Nb<sub>3</sub>Mn<sub>8</sub>Fe (P3m1) by r²SCAN => maximum ρλ over the transport axes 59.7 ×10⁻¹⁶ Ω m²
Zr<sub>2</sub>CoSi (P2<sub>1</sub>/m) by r²SCAN => maximum ρλ over the transport axes 27.6 ×10⁻¹⁶ Ω m²
Ca<sub>2</sub>GaSn (P2<sub>1</sub>/m) by r²SCAN => maximum ρλ over the transport axes 81.8 ×10⁻¹⁶ Ω m²
CaMgAg2Ga2 (P-3m1) by r²SCAN => maximum ρλ over the transport axes 25.6 ×10⁻¹⁶ Ω m²